Calculated properties

In4NAs3 (R3m, no. 160) (biaxial ε∥ = -2.4%, (0001) plane) was studied in PET-OMat-S (machine-learned potential), where its volume per atom equals 25 Å3/atom.
Ag2LuGaSe2Te2 (C2, no. 5) was studied in r2SCAN+D3(BJ)-ATM, where its volume per atom equals 30 Å3/atom.